* Al4SiS4 (I-4): hybrid DFT (HSE06) calculated bandgap 2.91 eV
* NbO2I (P21/m, No. 11): derived from perturbation theory for the dielectric response (r2SCAN) largest principal component of the Born dynamical charge on niobium 7.60 e, highest principal index of refraction 2.66
* TaSbO4 (P21/c): DFT (r2SCAN) static dielectric constant ε_0 16.9
* LiCaF3 (Pm-3m): DFT (r2SCAN) average volume per atom 10.1 Å³/atom
* Cs3H(SH)2 (C2, No. 5): DFT (r2SCAN) calculated direct band gap 3.60 eV
* BiSI (Pnma, No. 62): r2SCAN+rVV10 lowest optic-mode frequency ω_opt,min 9 cm^-1, maximum zone-center phonon frequency with LO-TO splitting 291 cm^-1
* LaLuAl2O6 (P21/m): DFT (r2SCAN) K_0 203 GPa
* eitelite Na2Mg(CO3)2: hybrid DFT (HSE06) calculated direct band gap 6.69 eV
* CuSi2P3 (Cc, No. 9): r2SCAN+rVV10, averaged at 300 K mean hole effective mass m_h* 0.54 m₀
* TlF (thallium fluoride) (Cmcm, No. 63): DFT (r2SCAN) electronic dielectric constant 4.06
* LiMgNiSb (lithium magnesium nickel antimonide) (F-43m, No. 216): DFT (r2SCAN) net magnetic moment μ 0.00 μB/atom
* Mg3Pt4Sb4 (P-43m): DFT (r2SCAN) formation energy from the elements -0.63 eV/atom